Calculated properties

HSE06 predicts that Os on Mg's site in MgO (Fm-3m) (charge +3, spin 3/2, about Oh symmetry, nucleus: O with 1 Os at 1.96 Å and 5 Mg at 2.17 to 2.33 Å, 1.96 Å from the atom with the most spin, mean of 6 alike) has an isotropic hyperfine interaction with the oxygen-17 nucleus of -3.47 MHz, a uniaxial hyperfine constant b of the oxygen-17 nucleus (A∥ = a + 2b) of 4.30 MHz, a ¹⁷O NQCC of -4.04 MHz, a quadrupolar asymmetry parameter ηQ of 0.00, a spin-up minus spin-down electron count in the atom's Voronoi cell of 0.141 electrons and a s contribution to the site's PAW-sphere spin magnetisation of 0.002 electrons.

DD-PBE0 on HSE06 geometries predicts that the In-In pair (In_Hf–In_Hf) in baddeleyite-type HfO2 (charge -1, spin 1/2, about C1 symmetry, nucleus: O with 1 Hf at 2.12 Å and 2 In at 2.19 to 2.27 Å, with the most spin) (remark: this charge is never the stable one) has an isotropic hyperfine interaction with the oxygen-17 nucleus of -42.9 MHz, a uniaxial hyperfine constant b of the oxygen-17 nucleus (A∥ = a + 2b) of -124 MHz, a ¹⁷O NQCC of -14.3 MHz and a spin-up minus spin-down electron count in the atom's Voronoi cell of 0.845 electrons.

DD-PBE0 on HSE06 geometries gives a Rh-on-Hf substitution in Hf1 O4 Zr1 (Pc, no. 7) (polar orthorhombic phase, Hf and Zr in alternate (001) planes, charge 0, spin 1/2, about C1 symmetry, nucleus: O with 1 Rh at 1.98 Å, 1 Zr at 2.21 Å and 1 Hf at 2.22 Å, 1.98 Å from the atom with the most spin) an isotropic hyperfine interaction with the oxygen-17 nucleus of -8.42 MHz, a uniaxial hyperfine constant b of the oxygen-17 nucleus (A∥ = a + 2b) of -18.2 MHz, a ¹⁷O NQCC of -5.73 MHz and a spin-up minus spin-down electron count in the atom's Voronoi cell of 0.104 electrons.

DD-PBE0 on HSE06 geometries gives the Nb-F pair (Nb_Zr–F_i) in m-ZrO2 (charge +1, spin 1/2, about C1 symmetry, nucleus: O with 3 Zr at 2.07 to 2.17 Å and 1 O at 2.25 Å, 2.25 Å from the atom with the most spin) (remark: a lower, rearranged state exists) an isotropic hyperfine interaction with the oxygen-17 nucleus of -44.9 MHz, a uniaxial hyperfine constant b of the oxygen-17 nucleus (A∥ = a + 2b) of -30.9 MHz, a ¹⁷O NQCC of -2.52 MHz and a spin-up minus spin-down electron count in the atom's Voronoi cell of 0.183 electrons.

r2SCAN on HSE06 geometries gives the Zr-Zr pair (Zr_Y–Zr_Y) in cubic Y2O3 (Ia-3, no. 206) (charge -1, spin 1/2, on the Y site with 6 O at a mean 2.28 Å and the Y site with 6 O at a mean 2.28 Å, about C1 symmetry, nucleus: O with 1 Zr at 2.17 Å and 3 Y at 2.26 to 2.31 Å, 2.17 Å from the atom with the most spin) (remark: in a test radical the isotropic part was over 25% off the all-electron value) an isotropic hyperfine interaction with the oxygen-17 nucleus of -9.83 MHz and a uniaxial hyperfine constant b of the oxygen-17 nucleus (A∥ = a + 2b) of -3.79 MHz.

PBEsol on HSE06 geometries predicts that the Ca-Cu pair (Ca_Al–Cu_i) in α-Al2O3 (charge +1, spin 1/2, about C1 symmetry, nucleus: O with 4 Al at 1.93 to 2.10 Å and 1 Cu at 2.02 Å, 2.02 Å from the atom with the most spin) has an isotropic hyperfine interaction with the oxygen-17 nucleus of -10.9 MHz, a uniaxial hyperfine constant b of the oxygen-17 nucleus (A∥ = a + 2b) of -7.91 MHz, a ¹⁷O NQCC of 1.86 MHz and a spin-up minus spin-down electron count in the atom's Voronoi cell of 0.041 electrons.

HSE06 predicts that the N-Zr pair (N_O–Zr_La) in hexagonal La2O3 (charge +1, spin 1/2, on the O site with 6 La at a mean 2.73 Å, about C1 symmetry, nucleus: O with 1 Zr at 2.13 Å and 3 La at 2.46 to 2.58 Å, 2.65 Å from the atom with the most spin) (remark: this charge is never the stable one) has an isotropic hyperfine interaction with the oxygen-17 nucleus of -20.7 MHz, a uniaxial hyperfine constant b of the oxygen-17 nucleus (A∥ = a + 2b) of -12.2 MHz, a ¹⁷O NQCC of -1.09 MHz, a quadrupolar asymmetry parameter ηQ of 0.32, a spin-up minus spin-down electron count in the atom's Voronoi cell of 0.073 electrons and a s contribution to the site's PAW-sphere spin magnetisation of 0.003 electrons.

DD-PBE0 on HSE06 geometries predicts that the La-Ti pair (La_Hf–Ti_Hf) in zircon-type HfSiO4 (charge +1, spin 1, about C1 symmetry, nucleus: O with 1 Si at 1.66 Å and 2 Hf at 2.20 to 2.29 Å, 8.21 Å from the atom with the most spin) has an isotropic hyperfine interaction with the oxygen-17 nucleus of -27.8 MHz, a uniaxial hyperfine constant b of the oxygen-17 nucleus (A∥ = a + 2b) of -29.7 MHz and a spin-up minus spin-down electron count in the atom's Voronoi cell of 0.354 electrons.

PBEsol on HSE06 geometries gives the Ag-H pair (Ag_Zn–H_i) in wurtzite ZnO (charge +1, spin 1/2, about Cs symmetry, nucleus: O with 4 Zn at 1.96 to 2.04 Å, 3.09 Å from the atom with the most spin) (remark: sensitive to the k-mesh) an isotropic hyperfine interaction with the oxygen-17 nucleus of -12.7 MHz, a uniaxial hyperfine constant b of the oxygen-17 nucleus (A∥ = a + 2b) of -2.02 MHz, a ¹⁷O NQCC of 0.55 MHz and a spin-up minus spin-down electron count in the atom's Voronoi cell of 0.015 electrons.

DD-PBE0 on HSE06 geometries gives the P-Sn pair (P_Si–Sn_Si) in alpha-quartz SiO2 (P3221, no. 154) (charge 0, spin 1/2, about C1 symmetry, nucleus: O with 1 P at 1.49 Å and 1 Sn at 2.17 Å, 2.17 Å from the atom with the most spin) an isotropic hyperfine interaction with the oxygen-17 nucleus of -152 MHz, a uniaxial hyperfine constant b of the oxygen-17 nucleus (A∥ = a + 2b) of -19.3 MHz, a ¹⁷O NQCC of -5.11 MHz and a spin-up minus spin-down electron count in the atom's Voronoi cell of 0.137 electrons.

DD-PBE0 on HSE06 geometries gives Sn on Ga's site next to Zn on Ga's site in β-Ga2O3 (C2/m) (charge +1, spin 1/2, on the Ga site with 4 O at a mean 1.84 Å and the Ga site with 6 O at a mean 2.00 Å, about Cs symmetry, nucleus: O with 1 Zn at 2.02 Å and 2 Ga at 2.05 Å, with the most spin) an isotropic hyperfine interaction with the oxygen-17 nucleus of -52.4 MHz, a uniaxial hyperfine constant b of the oxygen-17 nucleus (A∥ = a + 2b) of -130 MHz, a ¹⁷O NQCC of -14.0 MHz and a spin-up minus spin-down electron count in the atom's Voronoi cell of 0.884 electrons.

DD-PBE0 on HSE06 geometries predicts that the N-Y pair (N_O–Y_Ge) in α-quartz GeO2 (charge 0, spin 1, about C1 symmetry, nucleus: O with 2 Ge at 1.75 Å, 3.17 Å from the atom with the most spin) has an isotropic hyperfine interaction with the oxygen-17 nucleus of -3.05 MHz, a uniaxial hyperfine constant b of the oxygen-17 nucleus (A∥ = a + 2b) of -0.85 MHz, a ¹⁷O NQCC of -7.51 MHz and a spin-up minus spin-down electron count in the atom's Voronoi cell of 0.009 electrons.

DD-PBE0 on HSE06 geometries gives an Os-on-In substitution in bixbyite In2O3 (Ia-3, no. 206) (charge +2, spin 3/2, on the In site with 6 O at a mean 2.18 Å, about S6 symmetry, nucleus: O with 4 In at 2.16 to 2.21 Å, 4.49 Å from the atom with the most spin, mean of 6 alike) an isotropic hyperfine interaction with the oxygen-17 nucleus of -0.29 MHz, a uniaxial hyperfine constant b of the oxygen-17 nucleus (A∥ = a + 2b) of -0.18 MHz, a ¹⁷O NQCC of 0.99 MHz and a spin-up minus spin-down electron count in the atom's Voronoi cell of 0.003 electrons.